Al2 Bi3 Br9 Te3 (Cm), orbitals: Al Bi Br Te
functional: r2SCAN+D4
share of Br p at the top of a free layer's filled states: 100 %
share of Te s at the top of a free layer's filled states: 0.0 %
share of Te p at the top of a free layer's filled states: 0.0 %
share of Al s at the bottom of a free layer's empty states: 0.0 %
share of Al p at the bottom of a free layer's empty states: 0.0 %
share of Bi s at the bottom of a free layer's empty states: 1 %